{"compound": "GeHMn3", "space_group": "Pm-3m", "system": "element: H", "method": "DFT-r2SCAN", "theoretical band gap with all the H removed [eV]": 0.00}